First-principles data

Task: estimate the r²SCAN on HSE06 geometries result for substitutional silver on the gallium site in wurtzite GaN (charge 0, spin 1, about Cs symmetry).
Answer: net spin on all the Ag atoms 0.45 electrons, net spin on all the Ga atoms 0.00 electrons and net spin on all the N atoms 1.55 electrons